Simulation summary

With r2SCAN, we obtain for an In atom (neighbours O at 1.99, 2.04, 2.06 and 2.14 Å; nearest metal Zn at 3.09 Å; 2.47 Å from the defect) at an O vacancy (charge +2; the missing O was bonded to 2 In and 1 Ga; nearest metals In at 2.3 Å, In at 2.5 Å, Ga at 3.0 Å, In at 3.2 Å and Ga at 3.4 Å) in InGaZnO4 (amorphous) (remark: such values missed their lab check, which had only other elements; a learned potential made the glass) a C_Q (e²qQ/h) of ¹¹⁵In of 325 MHz and a quadrupole asymmetry parameter η of 0.68.